| Crystal | Symmetry | Case | Method | Remark | E_f [eV] |
|---|---|---|---|---|---|
| AuCuNi3Sn2 | P1 | neutral vacant Cu site (Va_Cu), 35-atom supercell, referenced to the pure elements | r²SCAN | - | 0.81 |
| BaCuZnAl | R3m | neutral vacant Cu site (Va_Cu), 32-atom supercell, referenced to the pure elements | GGA-PBEsol | - | 0.78 |
| SrCu3O4 | P4/mmm | neutral O vacancy, 32-atom cell, from the pure elements | r²SCAN | doubtful | 2.43 |
| ordered TiPdIn0.5Ga0.5 | P-6m2 | neutral vacant Ga site (Va_Ga), 36-atom supercell, referenced to the pure elements | optB86b-vdW | doubtful: it includes the strain energy of another functional's geometry | 1.15 |
| Zr6RhAs2 | P31m | neutral Zr vacancy (14-fold site), 27-atom cell, from the pure elements | r²SCAN | - | 2.42 |
| Ag4InBi | F-43m | neutral Ag-on-In antisite defect (Ag_In), 24-atom supercell, referenced to the pure elements | WC | doubtful: it includes the strain energy of another functional's geometry | 0.71 |
| CaRh3Ga2 | P6/mmm | neutral Ga vacancy, 36-atom cell, from the pure elements | r²SCAN | - | 3.06 |
| Ac2NOCl | P3m1 | neutral vacant N site (Va_N), 30-atom supercell, referenced to the pure elements | GGA-PBEsol | - | 3.44 |
| CuGe2P3 | Imm2 | neutral P interstitial (P_i), 30-atom supercell, referenced to the pure elements | MACE-MPA-0 (machine-learned potential) | - | 2.42 |
| CaPd2Ga3 | P6/mmm | neutral vacant Pd site (Va_Pd), 36-atom supercell, referenced to the pure elements | r²SCAN | - | 1.53 |
| Hf3PtS4Te4 | P2/m | neutral S interstitial (S_i), 24-atom supercell, referenced to the pure elements | r²SCAN+SOC | doubtful: it includes the strain energy of another functional's geometry | 0.37 |
| ordered Sn0.5Ge2Si0.5N4 | I-4 | neutral vacant N site (Va_N) (next to 2 Ge and 1 Si), 28-atom supercell, referenced to the pure elements | TM | doubtful: it includes the strain energy of another functional's geometry | 3.22 |
| Cd3Zn3S4Te2 | Cm | neutral vacant Cd site (Va_Cd) (site 3 of 3), 36-atom supercell, referenced to the pure elements | HSE06 | doubtful: it includes the strain energy of another functional's geometry | 3.87 |
| Mg4Au2Zn | R-3m | neutral Au vacancy, 28-atom cell, from the pure elements | SevenNet-l3i5 (machine-learned potential) | - | 1.92 |
| YScRhPt | P4mm | neutral Pt-on-Rh antisite defect (Pt_Rh), 32-atom supercell, referenced to the pure elements | PET-OMat-S (machine-learned potential) | - | -0.60 |
| Y4AgSeS2 | P2/m | neutral Se-on-S antisite defect (Se_S) (site 1 of 2), 32-atom supercell, referenced to the pure elements | MACE-MPA-0 (machine-learned potential) | - | 0.46 |